## TlInSe₂O₆F₂ (Pm)
N12 results
remark: doubtful: it includes the strain energy of another functional's geometry
E_mix (ref. InSeO₃F and TlSeO₃F, both P21/m): 6.931 meV per atom